First-principles data

According to r²SCAN+rVV10, HfCp2Cl2 adsorbed on bare Ru(0001) (not dissociated, surface concentration 0.99E14 cm-2) (remark: this method missed its lab check; at best metastable, as a reacted form is lower in r2SCAN+rVV10) has an adsorbate binding energy Eb (more negative = stronger binding) of -2.13 eV.